DFT results

| compound | symmetry | system | method | remark | result | experimental value |
|---|---|---|---|---|---|---|
| MgGa2SnN4 | No. 121 | - | rev-vdW-DF2 | - | crystal density 5.48 g/cm^3; energy relative to the most stable decomposition products 37 meV atom⁻¹ | - |
| Sc2Ti2N3 | No. 12 | (11-2)-oriented surface | r2SCAN meta-GGA | - | γ_surf 1.46 J m⁻² | - |
| Ni5Ge | No. 65 | - | r2SCAN meta-GGA | - | crystal density 9.31 g/cm^3; energy relative to the most stable decomposition products 35 meV atom⁻¹; cohesive energy (E_coh) 4.65 eV atom⁻¹; total density of states (TDOS) at EF 0.83 per eV per atom | - |
| Bi2Se3 | No. 12 | - | HSE06 hybrid DFT | - | calculated energy gap 0.85 eV | Bi2Se3 (phase not stated): band gap 0.3 eV (approximate value) |
| BaCa2O3 | No. 164 | - | r2SCAN meta-GGA | - | G 58 GPa; elastic modulus (E) 146 GPa | - |
| Zr3ON | R-3 | gap: HSE06, wavelength: 193, period: 100, width: 30, height: 150 | Meep, on r2SCAN | - | 193 nm extinction ratio as a wire-grid polarizer 20.5 dB; wire-grid transmittance T at λ = 193 nm 27 % | - |
| CuNiMnO4 | No. 95 | - | r2SCAN+U with independent particles and r2SCAN+U's gap, where absorption reaches 1 per μm | by direct transitions alone, 0.15 eV above the indirect gap | photon energy at α = 1 × 10⁴ cm⁻¹ 0.63 eV | - |
| LiPr4IrO8 | Cmmm | - | HSE06 hybrid DFT | 4f levels left out | calculated energy gap 1.65 eV | - |
| SrHf3N4 | No. 166 | - | r2SCAN meta-GGA | - | magnetic moment 0.00 μB per atom | - |
| HgC4F6 | No. 2 | - | BSE on r2SCAN | - | carbon K-edge XANES linear dichroic signal 20.54 Mb; E_CBM − E_peak for the first C K-edge XANES peak (BSE) 4.8 eV | - |
| SrCa3O4 | No. 65 | - | r2SCAN meta-GGA | - | incompressibility 110 GPa | - |
| Cu8In | I4/mmm | - | r2SCAN meta-GGA | - | incompressibility 145 GPa | - |
| Zr2Zn3Al | No. 166 | - | r2SCAN meta-GGA | - | G 75 GPa; elastic modulus (E) 185 GPa | - |
| CaAl2Si2-type BaMg2As2 | No. 164 | - | r2SCAN meta-GGA | - | magnetic moment 0.00 μB per atom | - |
| V2O3(SeO4)2 | No. 15 | - | HSE06 hybrid DFT | - | calculated energy gap 3.80 eV | - |
| Cu3In2GaSe6 | No. 5 | (111)-oriented surface | r2SCAN meta-GGA | - | γ_surf 0.44 J m⁻² | - |
| LaTiSbO6 | No. 149 | - | Boltzmann equation in r2SCAN | - | relative coherence contribution to the lattice thermal conductivity at 300 K (BTE, r2SCAN) 4.89 %; κph anisotropy ratio (max/min, 300 K, r2SCAN-BTE) 1.24; r2SCAN BTE phonon thermal conductivity κph in the direction of poorest heat conduction at 300 K 4.29 W/m·K; average phonon broadening relative to mode frequency at 300 K from the BTE with the r2SCAN functional 2.02 %; average κL at 300 K (BTE, r2SCAN) 4.97 W/m·K; r2SCAN orientationally averaged lattice thermal conductivity κ_lat for 20 nm grains at 300 K 2.69 W/m·K | - |
| Ta2W5 | No. 139 | - | r2SCAN meta-GGA | - | magnetic moment 0.00 μB per atom | - |
| Pt7Sb | No. 225 | - | the Boltzmann equation for a metal (on r2SCAN's electron-phonon coupling, with PBEsol's spin-orbit correction) | - | r2SCAN electron mean free path at 300 K, including any spin-orbit correction 2.6 nm; phonon-limited electrical resistivity at 300 K (r2SCAN, including any spin-orbit correction) 70.99 micro-ohm cm; r2SCAN square-wire resistivity ρ (w = 8 nm, T = 300 K, any SOC correction included) 83.4 micro-ohm cm; r2SCAN Drude scattering time τ of electrons at 300 K, including any SOC correction 6.9 fs; resistivity anisotropy ρ_max/ρ_min 1.00; minimum eigenvalue of the electron-phonon resistivity tensor ρe-ph at 300 K 70.99 micro-ohm cm | - |
| Tl2CdSnS4 | I-42m | - | r2SCAN meta-GGA | - | optical permittivity ε_opt 7.10 | - |
| Nb3C2 | No. 70 | - | r2SCAN+rVV10 | - | transport spin polarization (negative if minority spins dominate) 0.00 %; root mean square Fermi velocity 2.57 10⁵ m/s; smallest principal plasma frequency 2.20 eV; bulk resistivity times mean free path, ρ0λ 18.5 10⁻¹⁶ Ω m²; ρλ along the best axis 13.6 10⁻¹⁶ Ω m²; resistivity–mean free path product along the least favorable axis 26.8 10⁻¹⁶ Ω m² | - |
| ThSe | No. 129 | (110)-oriented surface | r2SCAN meta-GGA | - | γ_surf 0.77 J m⁻² | - |
| Ho6WO12 | No. 148 | - | HSE06 hybrid DFT | 4f levels left out | calculated energy gap 4.44 eV | - |
| YPd7As2 | I4/mmm | - | r2SCAN meta-GGA | - | crystal density 9.64 g/cm^3; energy relative to the most stable decomposition products 23 meV atom⁻¹; cohesive energy (E_coh) 4.46 eV atom⁻¹; total density of states (TDOS) at EF 0.46 per eV per atom | - |